Calculated properties

HSE06+SOC predicts that n-type conduction in β-quartz BeF2 has an absolute Seebeck coefficient S(T = 300 K) at doping level N = 1e+18 cm⁻³ of -442 μV/K, an absolute Seebeck coefficient S(T = 300 K) at doping level N = 1e+19 cm⁻³ of -248 μV/K and an absolute Seebeck coefficient S(T = 300 K) at doping level N = 1e+20 cm⁻³ of -89 μV/K.

r2SCAN+SOC gives electrons in Zn5TeSe4 (R3m) (remark: The undoped crystal's own electrons and holes change the coefficient by 10 μV/K or more up to 10¹⁸ per cm³ at 900 K, and the second set's often at heavier doping and lower temperature too. Those values hang on the gap, and on giving electrons and holes the same relaxation time. r2SCAN usually makes a gap too narrow. HSE06 gives these bands a gap of 1.17 eV) an absolute Seebeck coefficient S(T = 300 K) at doping level N = 1e+18 cm⁻³ of -230 μV/K, an absolute Seebeck coefficient S(T = 300 K) at doping level N = 1e+19 cm⁻³ of -81 μV/K and an absolute Seebeck coefficient S(T = 300 K) at doping level N = 1e+20 cm⁻³ of -23 μV/K.

r2SCAN+SOC predicts that n-type conduction in vacancy-ordered double perovskite Cs2TeCl6 (Fm-3m) has an absolute Seebeck coefficient S(T = 300 K) at doping level N = 1e+18 cm⁻³ of -592 μV/K, an absolute Seebeck coefficient S(T = 300 K) at doping level N = 1e+19 cm⁻³ of -395 μV/K, an absolute Seebeck coefficient S(T = 300 K) at doping level N = 1e+20 cm⁻³ of -208 μV/K and an absolute Seebeck coefficient S(T = 300 K) at doping level N = 1e+21 cm⁻³ of -68 μV/K.

HSE06+SOC predicts that p-type carriers in cubic Ba2RuH6 (Fm-3m) (remark: The holes are so heavy that they may hop rather than move in bands, which the calculation assumes) has an absolute Seebeck coefficient S(T = 300 K) at doping level N = 1e+18 cm⁻³ of 732 μV/K, an absolute Seebeck coefficient S(T = 300 K) at doping level N = 1e+19 cm⁻³ of 534 μV/K, an absolute Seebeck coefficient S(T = 300 K) at doping level N = 1e+20 cm⁻³ of 338 μV/K and an absolute Seebeck coefficient S(T = 300 K) at doping level N = 1e+21 cm⁻³ of 159 μV/K.

HSE06+SOC predicts that electrons in Sr3Ca3As4P2 (P-62m) has an absolute Seebeck coefficient S(T = 300 K) at doping level N = 1e+18 cm⁻³ of -416 μV/K, an absolute Seebeck coefficient S(T = 300 K) at doping level N = 1e+19 cm⁻³ of -228 μV/K, an absolute Seebeck coefficient S(T = 300 K) at doping level N = 1e+20 cm⁻³ of -89 μV/K and an absolute Seebeck coefficient S(T = 300 K) at doping level N = 1e+21 cm⁻³ of -37 μV/K.

r2SCAN+SOC predicts that n-type conduction in stannite CuZn2InSe4 (remark: The undoped crystal's own electrons and holes change the coefficient by 10 μV/K or more up to 10¹⁸ per cm³ at 900 K, and the second set's often at heavier doping and lower temperature too. Those values hang on the gap, and on giving electrons and holes the same relaxation time. r2SCAN usually makes a gap too narrow. HSE06 gives these bands a gap of 1.37 eV) has an absolute Seebeck coefficient S(T = 300 K) at doping level N = 1e+18 cm⁻³ of -193 μV/K and an absolute Seebeck coefficient S(T = 300 K) at doping level N = 1e+19 cm⁻³ of -64 μV/K.

HSE06+SOC predicts that p-type carriers in half-Heusler TaRhSn has an absolute Seebeck coefficient S(T = 300 K) at doping level N = 1e+18 cm⁻³ of 573 μV/K, an absolute Seebeck coefficient S(T = 300 K) at doping level N = 1e+19 cm⁻³ of 381 μV/K, an absolute Seebeck coefficient S(T = 300 K) at doping level N = 1e+20 cm⁻³ of 223 μV/K and an absolute Seebeck coefficient S(T = 300 K) at doping level N = 1e+21 cm⁻³ of 117 μV/K.

r2SCAN+SOC gives electrons in Ba2SiS4 (P21/m) an absolute Seebeck coefficient S(T = 300 K) at doping level N = 1e+18 cm⁻³ of -556 μV/K, an absolute Seebeck coefficient S(T = 300 K) at doping level N = 1e+19 cm⁻³ of -360 μV/K, an absolute Seebeck coefficient S(T = 300 K) at doping level N = 1e+20 cm⁻³ of -183 μV/K and an absolute Seebeck coefficient S(T = 300 K) at doping level N = 1e+21 cm⁻³ of -58 μV/K.